DFT results

Zn5S4Se (space group I-4, no. 82), neutral Se-on-S antisite defect (Se_S), 30 atoms per supercell, pure elements as reference
functional: PBE
defect formation enthalpy ΔH_f: 0.25 eV